Simulation summary

VCrGe [Pnma]
functional: r2SCAN meta-GGA
worst-axis resistivity scaling figure of merit ρ<sub>0</sub> × λ: 48.1 ×10⁻¹⁶ Ω m²
spin polarization P of the electric current: -6 %

V2WPt8 [C2/m]
functional: r2SCAN meta-GGA
worst-axis resistivity scaling figure of merit ρ<sub>0</sub> × λ: 40.3 ×10⁻¹⁶ Ω m²

SnY<sub>4</sub>Sb<sub>2</sub>Se [P2/m]
functional: r²SCAN+rVV10
worst-axis resistivity scaling figure of merit ρ<sub>0</sub> × λ: 84.4 ×10⁻¹⁶ Ω m²

SnCa<sub>2</sub>Ge<sub>2</sub> [P4/mbm]
functional: r2SCAN meta-GGA
worst-axis resistivity scaling figure of merit ρ<sub>0</sub> × λ: 25.6 ×10⁻¹⁶ Ω m²

Ni<sub>12</sub>MnCr<sub>3</sub> [P4/mmm]
functional: r2SCAN meta-GGA
worst-axis resistivity scaling figure of merit ρ<sub>0</sub> × λ: 15.4 ×10⁻¹⁶ Ω m²
spin polarization P of the electric current: 19 %

In<sub>7</sub>Cu<sub>5</sub>Ca [Imm2]
functional: r2SCAN meta-GGA
worst-axis resistivity scaling figure of merit ρ<sub>0</sub> × λ: 17.9 ×10⁻¹⁶ Ω m²

ZnPdSr [P6<sub>3</sub>/mmc]
functional: r2SCAN meta-GGA
worst-axis resistivity scaling figure of merit ρ<sub>0</sub> × λ: 24.0 ×10⁻¹⁶ Ω m²

Pd2ZnBi [P4/mmm]
functional: r2SCAN meta-GGA
worst-axis resistivity scaling figure of merit ρ<sub>0</sub> × λ: 16.2 ×10⁻¹⁶ Ω m²

AuNiMn<sub>4</sub>N<sub>2</sub> [P-6m2]
functional: r2SCAN meta-GGA
worst-axis resistivity scaling figure of merit ρ<sub>0</sub> × λ: 42.7 ×10⁻¹⁶ Ω m²

ZnAuPdMn [I-4m2]
functional: r2SCAN meta-GGA
worst-axis resistivity scaling figure of merit ρ<sub>0</sub> × λ: 14.1 ×10⁻¹⁶ Ω m²
spin polarization P of the electric current: 63 %

AuFeSb<sub>6</sub> [C2/m]
functional: r²SCAN+rVV10
worst-axis resistivity scaling figure of merit ρ<sub>0</sub> × λ: 44.2 ×10⁻¹⁶ Ω m²
spin polarization P of the electric current: 47 %

PtIrRhZr [Pmmm]
functional: r2SCAN meta-GGA
worst-axis resistivity scaling figure of merit ρ<sub>0</sub> × λ: 10.9 ×10⁻¹⁶ Ω m²

PtRh [R-3m]
functional: r2SCAN meta-GGA
worst-axis resistivity scaling figure of merit ρ<sub>0</sub> × λ: 5.36 ×10⁻¹⁶ Ω m²

ordered Sr<sub>0.5</sub>Ca<sub>0.5</sub>AuZn [P-3m1]
functional: r2SCAN meta-GGA
worst-axis resistivity scaling figure of merit ρ<sub>0</sub> × λ: 32.3 ×10⁻¹⁶ Ω m²

Bi<sub>2</sub>RhMg<sub>8</sub> [C2/m]
functional: r2SCAN meta-GGA
worst-axis resistivity scaling figure of merit ρ<sub>0</sub> × λ: 25.2 ×10⁻¹⁶ Ω m²

Zn<sub>5</sub>Mn<sub>4</sub> [I4/mmm]
functional: r2SCAN meta-GGA
worst-axis resistivity scaling figure of merit ρ<sub>0</sub> × λ: 18.1 ×10⁻¹⁶ Ω m²